Computed values

crystal	symmetry	case	method	theoretical band gap [eV]	measured
CsK$_2$As$_7$P$_4$	P1	-	r²SCAN	1.90	-
Cu$_2$BeSiSe$_4$	I$\bar{4}$	-	HSE	2.44	-
NaBa$_2$TcH$_6$	P$\bar{3}$m1	-	r²SCAN	1.30	-
BiCl3	P-31c	-	HSE	3.04	-
CaSiHF$_7$	Cm	-	HSE	9.73	-
LuAlF$_6$	Fm$\bar{3}$m	-	PBE0	10.25	-
TeOF$_2$	Cmcm	start: r²SCAN	GW (G0W0 from r²SCAN)	5.53	-
As$_5$Te$_7$I	Cm	-	HSE	0.58	-
barium cyanamide	P6$_3$/mmc	-	GGA-PBEsol	3.04	-
Li$_2$PdAt$_6$	P$\bar{3}$1m	-	HSE	0.72	-
LaAgSe2	P-421m	-	HSE	1.90	-
LiPdCuSb	F$\bar{4}$3m	-	r²SCAN	0.00	-
antimony telluride	P$\bar{3}$m1	-	r²SCAN+D4	0.42	Sb2Te3 (rhombohedral, R-3m): band gap = 0.3 eV
Hf$_3$Ir$_3$Ge$_2$Si	P$\bar{6}$2m	-	GGA-PBEsol	0.00	-
CsSrAs	Pnma	-	HSE06+D3	2.24	-
gallium selenide	C2/m	-	HSE	1.47	GaSe (phase not stated): band gap = 2.02 eV